First-principles data

With HSE06 + spin-orbit coupling, we obtain for electron carriers in Ba2H7O7Tl (C2/c) a maximum power factor per unit relaxation time (PF/τ) at 300 K of 2.9 ×10¹⁰ W/(m K² s), a maximum power factor per unit relaxation time (PF/τ) at 600 K of 8.1 ×10¹⁰ W/(m K² s) and a maximum power factor per unit relaxation time (PF/τ) at 900 K of 14 ×10¹⁰ W/(m K² s). Calculations on holes in AsMgPSi (Cc) with HSE06 + spin-orbit coupling yield a maximum power factor per unit relaxation time (PF/τ) at 300 K of 25 ×10¹⁰ W/(m K² s), a maximum power factor per unit relaxation time (PF/τ) at 600 K of 51 ×10¹⁰ W/(m K² s) and a maximum power factor per unit relaxation time (PF/τ) at 900 K of 63 ×10¹⁰ W/(m K² s).